Formula & Case & Theory & Remark & s-channel spin population in the atom's projector augmented-wave sphere [electrons] & p-orbital spin population in the atom's PAW sphere [electrons] & Local d spin magnetization in the PAW sphere [electrons] \\
\hline
amorphous InGaZnO$_{4}$ generated with a cooling rate of 270 K/ps & In atom (neighbours O at 2.06, 2.07, 2.09, 2.18 and 2.46 Å; nearest metal In at 3.15 Å; 2.09 Å from the defect) at an O vacancy (charge +1; the missing O was bonded to 2 In and 1 Ga; nearest metals In at 2.0 Å, In at 2.1 Å, Ga at 2.3 Å, Ga at 3.5 Å and In at 3.8 Å) & HSE06 on r2SCAN geometries & a learned potential made the glass; this form is never the stable one in HSE06 & 0.008 & 0.006 & 0.003 \\